Computed values

crystal  space group  method  result
NaLiCeCl₆  P3̄1c, trigonal  r2SCAN+rVV10 shifted to the HSE06 gap  refractive index perpendicular to the c axis at 589 nm 1.91; index of refraction along c at a wavelength of 589 nm 1.87
Ba₂TeSe₂  I4/mmm, tetragonal  r2SCAN+rVV10 shifted to the HSE06 gap  refractive index perpendicular to the c axis at 589 nm 2.46; index of refraction along c at a wavelength of 589 nm 3.80
Rb₃NaCu₂P₂  Pm, monoclinic  r2SCAN+rVV10 shifted to the HSE06 gap  principal refractive index at 589 nm (35° from a) 2.57; principal index of refraction at λ = 589 nm with vibration direction 50° from c 3.06; index of refraction for b-polarized light (589 nm) 3.70
C₇H₁₃NO₈  P2₁, monoclinic  r2SCAN+rVV10 shifted to the HSE06 gap  index of refraction for b-polarized light (589 nm) 1.52; principal index of refraction at λ = 589 nm with vibration direction 26° from c 1.59; principal refractive index at 589 nm (36° from a) 1.63